Computed values

According to r2SCAN+rVV10//rev-vdW-DF2, the decomposition of SiH3Cl* to SiH2Cl* + H* over silicon-terminated tetragonal MoSi2(112) with preadsorbed fluorine (14.5 atoms/nm²) (1.24 nm² surface supercell) (remark: the same calculation in rev-vdW-DF2 missed its lab check on clean surfaces' barriers; the layer has a lower arrangement that the search missed; the surface itself rearranges; the layer rearranges into a higher form than its reference, and a lower one may exist; may include a further rebuilding of the surface; it binds differently on the clean surface) has an energy of the transition state less that on the clean surface, both relative to the gas of 0.91 eV. At the transition-state theory on r2SCAN+rVV10 level, butanethiol adsorbed on aminated monoclinic HfO2(001), with 3.8 bridging NH2 and 3.8 bridging OH per nm² (1.06 nm² cell, gas at 10 Pa) (remark: not checked against measurements; the slab has a lower form) shows a log10 of the equilibrium fractional coverage by the intact molecule, ignoring reactions (250 °C) of -6.2. At the rev-vdW-DF2 level, a (001)-oriented surface of ScSi (scandium silicide) (space group Cmcm, no. 63) (axes: 4.0 × 9.9 × 3.7 Å) (remark: not checked against measurements) shows a work function of 3.89 eV. At the B2GP-PLYP-D3(BJ)//ωB97X-D3(BJ) level, gaseous SbH2Cl (name: chlorodihydridoantimony) (remark: not checked against measurements) shows a vertical ionization energy of 9.90 eV, an adiabatic ionization energy (the cation is rearranged) of 9.11 eV, a vertical electron affinity of 0.03 eV, an adiabatic electron affinity of 0.90 eV and an anion vertical detachment energy of 1.88 eV. According to RPBE + harmonic transition-state theory on rescaled r2SCAN geometries and vibrations, H diffusing interstitially in Re (space group P63/mmc, no. 194) (direction of maximum diffusivity [001], in H2 at 1 bar, extrapolated from infinite dilution, quantum tunneling and compound phases not considered) (remark: the same calculation in r2SCAN missed its lab check on activation energies) has a log10 of the permeability in atoms/(m s) (100 °C) of 8.2, a log10 of the permeability in atoms/(m s) (400 °C) of 13.1 and a log10 of the permeability in atoms/(m s) (800 °C) of 15.4. According to r2SCAN-D4//ωB97X-D3(BJ), the loss of CF3 from CF3CF2CHF2 to give CHF2CF2 in the gas phase (parent molecule: 1,1,1,2,2,3,3-heptafluoropropane) (remark: not checked against measurements) has a bond dissociation energy at 0 K of 3.63 eV. According to r2SCAN ΔSCF on r2SCAN+rVV10 geometries, a surface O atom (bonded to 4 La; 0.8 Å below the adsorbate-free surface's top heavy atom; one of 3 alike) beside the adsorbed product of the step HfCl4 → HfCl3* + Cl* on bare hexagonal La2O3(0001) (coverage 0.83 per nm²) (remark: its lab check passed, but had no case like this; the substrate's O line converged slowly; the product may have lower forms) has an initial-state part of the O 1s shift (relative to the substrate's own line) of -0.23 eV. At the PBEsol level, (In, Gd)-codoped w-AlN with In on 4.17% and Gd on 4.17% of cation sites (zero stress, single Al44In2Gd2N48 SQS, monodomain state) (remark: not checked against measurements) shows an elastic constant C11 of 343 GPa, an elastic constant C12 of 134 GPa, an elastic constant C13 of 110 GPa, an elastic constant C33 of 326 GPa and an elastic constant C44 of 99 GPa.